1. low quartz (silica), sulfur–vacancy complex (SO–VO), charge -1, spin 1/2, about C1 symmetry, nucleus: O with 2 Si at 1.60 to 1.62 Å, 3.17 Å from the atom with the most spin: HSE06 (remark: a lower, rearranged state exists) ¹⁷O HFC principal value A_ii (lowest in magnitude) -18.6 MHz, principal component of A(¹⁷O) with the second-largest magnitude -18.7 MHz, principal component of A(¹⁷O) with the largest absolute value -23.2 MHz, core spin-polarisation contribution to A_iso(¹⁷O) 0.66 MHz
2. monoclinic hafnia (P21/c), carbon–lanthanum complex (CO–LaHf), charge -2, spin 1/2, on the O site with 4 Hf at a mean 2.20 Å, about C1 symmetry, nucleus: O with 2 Hf at 1.97 to 2.05 Å and 1 La at 2.27 Å, 4.43 Å from the atom with the most spin: HSE06 ¹⁷O HFC principal value A_ii (lowest in magnitude) -8.12 MHz, principal component of A(¹⁷O) with the second-largest magnitude -8.18 MHz, principal component of A(¹⁷O) with the largest absolute value -14.5 MHz, core spin-polarisation contribution to A_iso(¹⁷O) 1.55 MHz
3. tetragonal SrTiO3 (I4/mcm), Co on Ti's site, charge +1, spin 1, about C1 symmetry, nucleus: O with 1 Co at 1.86 Å, 1 Ti at 2.11 Å and 3 Sr at 2.65 to 2.75 Å, 1.86 Å from the atom with the most spin: HSE06 (remark: a lower, rearranged state exists; some of the distortion may be the host's own) ¹⁷O HFC principal value A_ii (lowest in magnitude) -11.8 MHz, principal component of A(¹⁷O) with the second-largest magnitude -17.5 MHz, principal component of A(¹⁷O) with the largest absolute value 20.2 MHz, core spin-polarisation contribution to A_iso(¹⁷O) -9.01 MHz
4. beta-Ga2O3 (C2/m), Ge on Ga's site next to Ti on Ga's site, charge +1, spin 1/2, on the Ga site with 4 O at a mean 1.84 Å and the Ga site with 6 O at a mean 2.00 Å, about C1 symmetry, nucleus: O with 2 Ga at 1.82 to 1.94 Å and 1 Ti at 2.00 Å, 2.0 Å from the atom with the most spin: HSE06 ¹⁷O HFC principal value A_ii (lowest in magnitude) 0.64 MHz, principal component of A(¹⁷O) with the second-largest magnitude 6.55 MHz, principal component of A(¹⁷O) with the largest absolute value 8.44 MHz, core spin-polarisation contribution to A_iso(¹⁷O) -0.13 MHz
5. monoclinic ZrO2 (P21/c), Hf on Zr's site next to Ti on Zr's site, charge -1, spin 1/2, about C1 symmetry, nucleus: O with 1 Ti at 2.03 Å and 2 Zr at 2.04 to 2.11 Å, 2.03 Å from the atom with the most spin: HSE06 ¹⁷O HFC principal value A_ii (lowest in magnitude) 0.92 MHz, principal component of A(¹⁷O) with the second-largest magnitude 5.46 MHz, principal component of A(¹⁷O) with the largest absolute value 7.13 MHz, core spin-polarisation contribution to A_iso(¹⁷O) -0.23 MHz
6. HZO (Pc), lanthanum–tungsten complex (LaZr–WHf), polar orthorhombic phase, Hf and Zr in alternate (001) planes, charge 0, spin 1/2, about C1 symmetry, nucleus: O with 1 W at 1.98 Å, 2 Zr at 2.15 to 2.27 Å and 1 Hf at 2.38 Å, 1.98 Å from the atom with the most spin: HSE06 ¹⁷O HFC principal value A_ii (lowest in magnitude) 4.77 MHz, principal component of A(¹⁷O) with the second-largest magnitude 7.43 MHz, principal component of A(¹⁷O) with the largest absolute value -7.81 MHz, core spin-polarisation contribution to A_iso(¹⁷O) 1.02 MHz
7. hexagonal lanthana, nitrogen–zirconium complex (NO–ZrLa), charge +3, spin 1/2, on the O site with 4 La at a mean 2.39 Å, about C1 symmetry, nucleus: O with 1 N at 1.36 Å and 5 La at 2.61 to 2.94 Å, 1.36 Å from the atom with the most spin: HSE06 ¹⁷O HFC principal value A_ii (lowest in magnitude) 14.2 MHz, principal component of A(¹⁷O) with the second-largest magnitude 17.9 MHz, principal component of A(¹⁷O) with the largest absolute value -103 MHz, core spin-polarisation contribution to A_iso(¹⁷O) 32.3 MHz
8. rutile GeO2 (P42/mnm), Mn on Ge's site, charge 0, spin 3/2, about D2h symmetry, nucleus: O with 3 Ge at 1.88 to 1.92 Å, 4.32 Å from the atom with the most spin, mean of 2 alike: HSE06 ¹⁷O HFC principal value A_ii (lowest in magnitude) 0.06 MHz, principal component of A(¹⁷O) with the second-largest magnitude 0.11 MHz, principal component of A(¹⁷O) with the largest absolute value 0.80 MHz, core spin-polarisation contribution to A_iso(¹⁷O) -0.25 MHz